Calculations on the formation of the NH3⁺/BCl2⁻ ion pair in electron collisions with free BCl2(NH3) molecules with r²SCAN-D4//ωB97X-D3(BJ) (remark: not checked against measurements) yield a thermodynamic energy threshold E_thr at 0 K of 9.94 eV.